Pt<sub>4</sub>Nb (Imma) | DFT-r2SCAN | enthalpy of formation: -0.54 eV/atom
Ra2FePuO6 (Fm-3m) | r²SCAN+U | nearest-neighbour bond length d(Fe–O): 2.06 angstrom | nearest-neighbour bond length d(Pu–O): 2.16 angstrom | nearest-neighbour bond length d(Ra–O): 2.98 angstrom
PuLi<sub>2</sub>Se<sub>3</sub> (C2/m) | DFT-r2SCAN | enthalpy of formation: -1.53 eV/atom
GdMn2O5 (Pbam) | r²SCAN+U | energy separation to the next valence band of the same spin: 0.00 eV
CrMg<sub>3</sub>N<sub>3</sub> (P6<sub>3</sub>/mmc) | DFT-r2SCAN | number of electrons in occupied 3d states per Cr atom: 4.6 | chromium 3d band centre (filled states only, valence band top at zero): -3.12 eV | number of electrons in occupied 2p states per N atom: 4.6 | nitrogen 2p band centre (filled states only, valence band top at zero): -3.86 eV
Cu<sub>3</sub>Se<sub>2</sub>Cl<sub>2</sub> (P2/m) | DFT-r2SCAN | average QTAIM atomic volume of Cu: 13.8 Å3 | average QTAIM atomic volume of Se: 24.5 Å3 | average QTAIM atomic volume of Cl: 24.9 Å3
In<sub>12</sub>PtY<sub>4</sub> (Im-3m) | DFT-r2SCAN | wavelength at the reflectance minimum: 720 nm | reflectivity at the bottom of the spectral dip: 62 %
calcium selenate (Cmcm) | DFT-r2SCAN | elastic constant C<sub>11</sub>: 122 GPa | elastic constant C<sub>12</sub>: 29.9 GPa | elastic constant C<sub>13</sub>: 15.6 GPa | elastic constant C<sub>22</sub>: 119 GPa | elastic constant C<sub>23</sub>: 36.8 GPa | elastic constant C<sub>33</sub>: 152 GPa
SrCaZnSb2 (Cmc21) | r²SCAN+rVV10 | E_above_hull: 0.0 meV/atom | cohesive energy (E<sub>coh</sub>): 3.30 eV/atom | crystal density: 4.96 g/cm³ | ΔH<sub>f</sub> (incl. SOC): -1.009 eV/atom
NpTl<sub>3</sub>Rb<sub>2</sub>S<sub>6</sub> (C2/m) | r²SCAN+rVV10 shifted to the HSE06 gap | refractive index in the long-wavelength limit: 2.61 | clamped-ion dielectric permittivity ε(∞): 6.80 | n at 589 nm: 3.26 | Δn (long-wavelength limit): 0.321 | birefringence (λ = 589 nm): 0.749 | threshold energy for direct absorption of 1 per micrometer: 2.15 eV
Al₄PdRhSr₂ (Amm2) | DFT-r2SCAN | imaginary part of the interband dielectric function at 0.5 eV: 62 | imaginary part of the interband dielectric function at 0.75 eV: 41 | imaginary part of the interband dielectric function at 1 eV: 27 | imaginary part of the interband dielectric function at 1.25 eV: 20 | imaginary part of the interband dielectric function at 1.5 eV: 13 | imaginary part of the interband dielectric function at 2 eV: 7.9
NaRuC<sub>2</sub>O<sub>6</sub> (R-3) | DFT-r2SCAN | size of the Ru NMR quadrupolar coupling C<sub>Q</sub>: 219 MHz | highest NQR transition frequency for Ru: 65.6 MHz | principal component of the electric field gradient at the carbon site: 2.84 ×10²¹ V/m² | electric field gradient asymmetry η at the carbon nucleus: 0.01 | principal component of the electric field gradient at the oxygen site: 12.5 ×10²¹ V/m² | electric field gradient asymmetry η at the oxygen nucleus: 0.88